1. the reaction SiH* → H* + Si* on Si-terminated MnP-type RhSi(011) (axes b < a < c): optB88-vdW//rev-vdW-DF2 (remark: not checked against measurements) reaction energy (each species adsorbed separately) -0.28 eV
2. decomposition of surface-bound HCO to surface-bound CH and oxygen adatom on Mo(110): rev-vdW-DF2 (remark: not checked against measurements) reaction energy (each species adsorbed separately) -1.84 eV
3. decomposition of surface-bound CH3C(C)CH3 to surface-bound CH3C(C)CH2 and hydrogen adatom on Ir(111): r2SCAN+rVV10//rev-vdW-DF2 (remark: not checked against measurements) reaction energy (each species adsorbed separately) -0.07 eV
4. amorphous Al2O3 surface with an OH density of 7.2 nm⁻², reaction O-H* + Hf(OiPr)4 → O-Hf(OiPr)3* + iPrOH (Hf(OiPr)4 = tetraisopropoxohafnium), 2.22 nm² surface unit cell: rev-vdW-DF2//r2SCAN+rVV10 (remark: not checked against measurements; one patch of a glass that a learned potential made; the slab has a lower form) reaction energy (from the separated reactants to the adsorbed products) -2.41 eV, reaction energy (from the separated reactants to the separated products) -1.74 eV, desorption energy of the gaseous product 0.67 eV
5. elementary step TaF5* + SiH3* → TaF4* + SiH3F* on Si-terminated TaSi2(10-12): RPBE//rev-vdW-DF2 (remark: this method puts whole depositions too far uphill) reaction energy (each species adsorbed separately) -0.25 eV
6. pristine NiSi(010) in the Pnma setting, where b is the smallest lattice parameter, reaction Ru(tmm)(CO)3 → Ru(tmm)(CO)2* + CO* (Ru(tmm)(CO)3 = tricarbonyl(trimethylenemethane)ruthenium) at a full inhibitor layer of aniline (bound by aniline → C6H6N* + H*; 2.7 per nm²), less one molecule per cell,, 1.13 nm² surface unit cell: rev-vdW-DF2//r2SCAN+rVV10 (remark: not checked against measurements; other bonds change too; the slab has a lower form) reaction energy (from the separated reactants to the adsorbed products) -1.13 eV
7. step with initial state cyclo[C(CH3)(O)CHCHCHCH]* and final state CH3C(O)CHCHCHCH* on Rh (111): r2SCAN+rVV10//rev-vdW-DF2 (remark: not checked against measurements; the slab's lower magnetic state isn't used) reaction energy (each species adsorbed separately) -0.55 eV
8. decomposition of surface-bound RuCl2 to surface-bound RuCl and chlorine adatom on Ru(0001): r2SCAN+rVV10//rev-vdW-DF2 (remark: this method puts whole depositions too far uphill) reaction energy (each species adsorbed separately) -0.29 eV
9. bare W(110) slab, reaction HfCl4 → HfCl3* + Cl* at a full inhibitor layer of pentanenitrile (bound by BuCN → C5H8N* + ½ H2; 2.7 per nm²), 1.48 nm² surface unit cell: optB88-vdW//r2SCAN+rVV10 (remark: not checked against measurements) reaction energy (from the separated reactants to the adsorbed products) -0.79 eV
10. the reaction SiBr3Cl* → SiBr3* + Cl* on Si-terminated C49-TiSi2(021) (axes a < c < b): optB88-vdW//rev-vdW-DF2 (remark: not checked against measurements) reaction energy (each species adsorbed separately) -1.21 eV
11. amorphous SiO2 with 4.1 OH per nm², reaction [C6H4N3]* + Mo(CO)6 → [C6H4N3]Mo(CO)5* + CO at a full inhibitor layer of benzotriazole (bound by benzotriazole + OH* → C6H4N3* + H2O; 2.1 per nm²), 1.45 nm² cell: optB88-vdW//r2SCAN+rVV10 (remark: not checked against measurements; one patch of a glass that a learned potential made; the slab has a lower form) reaction energy (from the separated reactants to the adsorbed products) -0.31 eV, reaction energy (from the separated reactants to the separated products) -0.07 eV
12. Re(0001) with 5.7 Cl/nm² on the terrace, etch step *ReCl4 + *Cl → ReCl5(g) (the Re is an adatom, and takes Cl from the terrace), surface unit cell of 1.05 nm²: r2SCAN+rVV10 (remark: not checked against measurements; the open-shell product is less sure) reaction energy (to the separated products) 4.62 eV
13. amorphous TiO2 with 4.1 OH per nm², reaction Ru(tmm)(CO)3 → Ru(tmm)(CO)2* + CO (Ru(tmm)(CO)3 = tricarbonyl(trimethylenemethane)ruthenium) at a full inhibitor layer of trimethoxy(propyl)silane (bound by Si(nPr)(OMe)3 + H* → SiC5H13O2* + CH4O; 2.0 per nm²), less one molecule per cell,, 1.46 nm² cell: HSE06-D3(BJ)//r2SCAN+rVV10 (remark: not checked against measurements; one patch of a glass that a learned potential made) reaction energy (from the separated reactants to the adsorbed products) 0.73 eV, reaction energy (from the separated reactants to the separated products) 0.99 eV
14. dissociation of Ta(NH)Cl5* into Ta(NH)Cl4* and Cl* on N-terminated ε-TaN(10-11): r2SCAN+rVV10//rev-vdW-DF2 (remark: this method puts whole depositions too far uphill; a bond is so stretched that an adsorbate may be little more than its pieces) reaction energy (each species adsorbed separately) -2.53 eV
15. the reaction Si3H8* → SiH3SiH2* + SiH3* on Si-terminated tetragonal MoSi2(112) precovered with 16.9 Si per nm², 1.24 nm² cell: rev-vdW-DF2 (remark: not checked against measurements; the surface itself rearranges; the layer rearranges into a lower form than its reference; the layer has a lower arrangement that the search missed) reaction energy (each species adsorbed separately) -1.39 eV
16. bare Pt(111), reaction RuCp2 → C10H9Ru* + H* (by C-H scission; RuCp2 = bis(cyclopentadienyl)ruthenium), 1.07 nm² cell: RPBE//r2SCAN+rVV10 (remark: not checked against measurements; its electronic state is in doubt) reaction energy (from the separated reactants to the adsorbed products) 1.15 eV